Simulation summary

| Formula | Space group | Case | Method | Remark | Result |
|---|---|---|---|---|---|
| Rh6ZnAgGa4 | I4/mmm | - | DFT-PBEsol | - | mean density of states in a window of roughly ±0.4 eV centred on E_F 0.352 states/eV per atom; isotropic shear modulus μ (Hill approximation) 81.87 GPa; aggregate Young's modulus Y (VRH) 216.4 GPa; largest normal-mode wavenumber at the simulation cell's Brillouin-zone center 252.8 cm-1; ΔH_mix relative to Rh₃ZnGa₂ (P4/mmm) and Rh₃AgGa₂ (P4/mmm) 14.49 meV per atom; Poisson's ratio ν_H in the Hill approximation 0.322 |
| barium aluminate (BaAl₂O₄) | P6₃22, hexagonal | +1.5% [1-100] uniaxial strain | B3LYP+SOC | - | minimum optical phonon frequency ω_min at the Γ point (imaginary modes negative) 33.34 cm-1 |
| Rh₂Ta | Cmmm, orthorhombic | (001) plane strained biaxially by +1.6%, remaining dimensions unchanged | DFT-r2SCAN | - | minimum optical phonon frequency ω_min at the Γ point (imaginary modes negative) 76.97 cm-1 |
| CsCl-type AlIr | - | (110) in-plane biaxial strain of +1.5% | DFT-HSE06 | - | average volume per atom 14 Å³ per atom |
| half-Heusler LuNiSb | F-43m | at 2 GPa | DFT-PBEsol | without LO-TO splitting | highest-frequency Γ mode without LO–TO splitting 203 cm-1 |
| Cu₄Ni₂Sb₃Sn₃ | R32, rhombohedral | - | DFT-PBEsol | - | mean density of states in a window of roughly ±0.4 eV centred on E_F 0.401 states/eV per atom |
| GeMgSSe₃Zn | P1, triclinic | - | DFT-PBEsol | - | ρ 4.344 g/cm^3; mean NN distance 2.347 angstrom; cell length a 5.527 angstrom; b lattice parameter 5.595 angstrom; unit-cell edge length c 6.591 angstrom; mean S–neighbor distance (3 nearest neighbors) 2.350 angstrom |
| O₆SbScZn₂ | R3, rhombohedral | +2.4% [0001] uniaxial strain | DFT-PBEsol | without LO-TO splitting | highest-frequency Γ mode without LO–TO splitting 687 cm-1 |
| famatinite-type In₀.₇₅Ga₀.₂₅As | - | - | WC | - | average volume per atom 27 Å³ per atom |
| Al₂CuYZn | I4mm, tetragonal | - | DFT (LDA) | - | mean density of states in a window of roughly ±0.2 eV centred on E_F 0.395 states/eV per atom |
| AuF₂Na | R-3m, rhombohedral | - | DFT-PBEsol | - | ρ 7.203 g/cm^3; mean NN distance 2.076 angstrom; mean Au–neighbor distance (2 nearest neighbors) 2.022 angstrom |
| CdZn3SeTe3 | Amm2 | +1% biaxial strain in the (010) plane | DFT-r2SCAN | - | minimum optical phonon frequency ω_min at the Γ point (imaginary modes negative) 39.74 cm-1 |